DFT results

gallium mononitride, Co-for-Ga substitution, charge 0, spin 2, about Cs symmetry, nucleus: Ga with 4 N at 1.94 to 1.95 Å, 3.18 Å from the atom with the most spin, mean of 2 alike, the lower in isotropic coupling's size of 2 such by DD-PBE0 on HSE06 geometries (remark: the isotropic part lacks core polarization) -> ⁶⁹Ga isotropic hyperfine coupling 1.47 MHz, anisotropic part (A∥ − a_iso)/2 of the ⁶⁹Ga hyperfine interaction 0.85 MHz
beta-gallium sesquioxide, complex formed by an Al-for-Ga substitution and a missing Ga atom, charge -1, spin 1, on the Ga site with 4 O at a mean 1.84 Å and the Ga site with 4 O at a mean 1.84 Å, about C2h symmetry, nucleus: Ga with 4 O at 1.82 to 1.88 Å, 3.23 Å from the atom with the most spin, mean of 4 alike by PBEsol on HSE06 geometries (remark: the isotropic part lacks core polarization) -> ⁶⁹Ga isotropic hyperfine coupling -2.35 MHz, anisotropic part (A∥ − a_iso)/2 of the ⁶⁹Ga hyperfine interaction 0.19 MHz
gallium monophosphide, interstitial P, charge 0, spin 1/2, about Cs symmetry, nucleus: Ga with 4 P at 2.24 to 2.40 Å, 2.24 Å from the atom with the most spin by r2SCAN on HSE06 geometries (remark: the isotropic part lacks core polarization; in a test radical the isotropic part was over 25% off the all-electron value) -> ⁶⁹Ga isotropic hyperfine coupling -44.0 MHz, anisotropic part (A∥ − a_iso)/2 of the ⁶⁹Ga hyperfine interaction -3.67 MHz
indium gallium zinc oxide (space group P2/m, no. 10), S-for-O substitution, Ga and Zn ordered in rows, charge +3, spin 1/2, on the O site with 3 In and 1 Zn at a mean 2.12 Å, about C1 symmetry, nucleus: Ga with 5 O at 1.86 to 2.15 Å, 4.13 Å from the atom with the most spin by r2SCAN on HSE06 geometries (remark: this charge is never the stable one; the isotropic part lacks core polarization; in a test radical the isotropic part was over 25% off the all-electron value) -> ⁶⁹Ga isotropic hyperfine coupling -5.92 MHz, anisotropic part (A∥ − a_iso)/2 of the ⁶⁹Ga hyperfine interaction -0.26 MHz
gallium monoarsenide, complex formed by a missing As atom and H at an interstitial site, charge +1, spin 1/2, about Cs symmetry, nucleus: Ga with 4 As at 2.45 to 2.47 Å, 4.09 Å from the atom with the most spin, mean of 2 alike by r2SCAN on HSE06 geometries (remark: this charge is never the stable one; the isotropic part lacks core polarization; in a test radical the isotropic part was over 25% off the all-electron value) -> ⁶⁹Ga isotropic hyperfine coupling 92.9 MHz, anisotropic part (A∥ − a_iso)/2 of the ⁶⁹Ga hyperfine interaction 4.89 MHz